{"compound": "D019 Ti3Al", "system": "Ir(Ti) defect, 1 in 18", "method": "r2SCAN+SOC", "calculated gap between filled and empty levels [eV]": 0.000}
{"compound": "VSiSb (100) surface", "space_group": "P4/nmm", "system": "8.8 Å film", "method": "DFT (PBEsol)", "magnetic moment [μB per atom]": 0.14}